DFT results

crystal; symmetry; case; method; remark; result
BiAlLa6; P4/mmm, no. 123; Sn substitutional on Al, 1/4 substitution; r²SCAN+SOC; -; density of electronic states g(E) within roughly 0.4 eV on either side of the Fermi level 1.176 states/eV per atom
Y5InSe4; I4/m; -; r²SCAN-L; -; density of electronic states g(E) within roughly 0.4 eV on either side of the Fermi level 0.364 states/eV per atom
Sc4BiSe2; P21/m; neutral Sc vacancy (8-fold site), 28-atom cell; v2-sregTM; -; density of electronic states g(E) within roughly 0.4 eV on either side of the Fermi level 0.712 states/eV per atom
Al5Mn; P21/m, no. 11; Sn substitutional on Al (site 4 of 4), 1/30 substitution; HISS; -; density of electronic states g(E) within roughly 0.4 eV on either side of the Fermi level 0.307 states/eV per atom
Rh3IrCa2; R-3m, no. 166; neutral Rh vacancy, 24-atom supercell; r2SCAN meta-GGA; doubtful: the average over energy may be far from the value at the Fermi level itself, and can even change the other way; density of electronic states g(E) within roughly 0.4 eV on either side of the Fermi level 0.873 states/eV per atom
MoW2Si5C8; R3m, no. 160; -; SOGGA; -; density of electronic states g(E) within roughly 0.4 eV on either side of the Fermi level 0.335 states/eV per atom
W3NbSe5Te3; P1, no. 1; Cl substitutional on Se (site 5 of 5), 1/10 substitution; rVV10; -; density of electronic states g(E) within roughly 0.4 eV on either side of the Fermi level 0.391 states/eV per atom
BaMgPt2Zn; I-4m2; neutral Zn vacancy, 25-atom cell; r2SCAN meta-GGA; -; density of electronic states g(E) within roughly 0.4 eV on either side of the Fermi level 0.328 states/eV per atom
AlGa2N2As; Pm, no. 6; -; r²SCAN+D4; -; density of electronic states g(E) within roughly 0.4 eV on either side of the Fermi level 0.064 states/eV per atom
Ti4O5; I4/m; -; GFN1-xTB (tight binding); -; density of electronic states g(E) within roughly 0.4 eV on either side of the Fermi level 2.132 states/eV per atom
MoVSe2Te2; P3m1; Sb substituting for Mo, 1 in 4; r²SCAN+rVV10; -; "density of electronic states g(E) within roughly 0.4 eV on either side of the Fermi level 0.413 states/eV per atom; spin polarization near the Fermi level 20.72 %; total spin moment ms of the cell 5.679 μB; largest on-site spin moment 1.269 μB"
YScCSe; P63mc; neutral Se vacancy, 32-atom cell; r2SCAN meta-GGA; -; density of electronic states g(E) within roughly 0.4 eV on either side of the Fermi level 0.238 states/eV per atom
Co8Si; I4/mmm, no. 139; Fe substitutional on Co (next to 11 Co and 1 Si), 1/24 substitution; DFT (PBEsol); -; "density of electronic states g(E) within roughly 0.4 eV on either side of the Fermi level 1.143 states/eV per atom; spin polarization near the Fermi level -43.01 %; total spin moment ms of the cell 33.31 μB; largest on-site spin moment 2.238 μB"
Al9Ag2Ti; P4/mmm, no. 123; Zn substitutional on Ag, 1/8 substitution; DFT (PBEsol); -; density of electronic states g(E) within roughly 0.4 eV on either side of the Fermi level 0.407 states/eV per atom
Zn3Au4Ni; P4/mmm, no. 123; -; r²SCAN+SOC; -; density of electronic states g(E) within roughly 0.4 eV on either side of the Fermi level 0.411 states/eV per atom
Ni7Pt2Fe3; P4/mmm, no. 123; Mn substitutional on Ni (next to 4 Fe and 8 Ni), 1/28 substitution; DFT (PBEsol); -; "density of electronic states g(E) within roughly 0.4 eV on either side of the Fermi level 0.932 states/eV per atom; spin polarization near the Fermi level -51.24 %; total spin moment ms of the cell 59.73 μB; largest on-site spin moment 3.064 μB"
beta-V2Cu3O8; -; -; DFT (PBEsol); "not the ground state; doubtful: the moment doesn't fit the electron count, so bands are partly filled on this k-mesh"; "density of electronic states g(E) within roughly 0.4 eV on either side of the Fermi level 0.277 states/eV per atom; spin polarization near the Fermi level -24.54 %; largest on-site spin moment 0.550 μB"
La6Al7; R-3m; Y substituting for La (16-fold site), 1 in 12; DFT-LDA; -; density of electronic states g(E) within roughly 0.4 eV on either side of the Fermi level 0.689 states/eV per atom
ordered ScAs0.5Sb0.5; R-3m, no. 166; Sn substitutional on Sb, 1/7 substitution; DFT-LDA; -; density of electronic states g(E) within roughly 0.4 eV on either side of the Fermi level 0.287 states/eV per atom
Al9Pd2Ba; P6/mmm, no. 191; -; DFT-LDA; -; density of electronic states g(E) within roughly 0.4 eV on either side of the Fermi level 0.351 states/eV per atom
MgPd4As2; P1; neutral Pd interstitial, 28-atom cell; MS-PBEl; -; density of electronic states g(E) within roughly 0.4 eV on either side of the Fermi level 0.348 states/eV per atom
Al7Cu5Zr; C2, no. 5; neutral Al vacancy (next to 5 Al, 5 Cu and 2 Zr), 26-atom supercell; r2SCAN meta-GGA; -; density of electronic states g(E) within roughly 0.4 eV on either side of the Fermi level 0.280 states/eV per atom
Pt3CoCa2Si4; P-4m2, no. 115; neutral antisite Co on the Si sublattice (site 2 of 3), 30-atom supercell; r²SCAN+rVV10; -; "density of electronic states g(E) within roughly 0.4 eV on either side of the Fermi level 0.475 states/eV per atom; spin polarization near the Fermi level -2.59 %; largest on-site spin moment 1.952 μB"
AgCu2TiS4; I-42m; P substituting for S, 1 in 16; HISS; -; density of electronic states g(E) within roughly 0.4 eV on either side of the Fermi level 0.329 states/eV per atom
hexagonal GaTe; -; Ni substitutional on Ga, 1/16 substitution; rVV10; -; density of electronic states g(E) within roughly 0.4 eV on either side of the Fermi level 0.197 states/eV per atom
Al6CuPt2; Immm, no. 71; neutral antisite Al on the Cu sublattice, 36-atom supercell; r²SCAN+D3(BJ); doubtful; density of electronic states g(E) within roughly 0.4 eV on either side of the Fermi level 0.362 states/eV per atom
Ga2Zn2YSr; P-3m1, no. 164; -; r2SCAN meta-GGA; -; density of electronic states g(E) within roughly 0.4 eV on either side of the Fermi level 0.344 states/eV per atom
BaAu11Zn; C2/m; In substituting for Au (next to 8 Au and 2 Zn), 9.09% In; BEEF-vdW; -; density of electronic states g(E) within roughly 0.4 eV on either side of the Fermi level 0.257 states/eV per atom
Ti5W3Si8; Pmm2, no. 25; neutral Si vacancy (site 3 of 4), 32-atom supercell; BEEF-vdW; -; density of electronic states g(E) within roughly 0.4 eV on either side of the Fermi level 0.649 states/eV per atom
SnInZr; Cmcm, no. 63; -; DFT (PBEsol); -; density of electronic states g(E) within roughly 0.4 eV on either side of the Fermi level 0.482 states/eV per atom
GaCu8Y3; Cm, no. 8; Ag substitutional on Cu (site 2 of 4), 1/24 substitution; HSE06 hybrid DFT; -; density of electronic states g(E) within roughly 0.4 eV on either side of the Fermi level 0.424 states/eV per atom
Ir7Fe; I4/mmm, no. 139; Cu substitutional on Fe, 1/4 substitution; HSE06 hybrid DFT; -; "density of electronic states g(E) within roughly 0.4 eV on either side of the Fermi level 0.576 states/eV per atom; spin polarization near the Fermi level -3.95 %; total spin moment ms of the cell 4.843 μB; largest on-site spin moment 3.733 μB"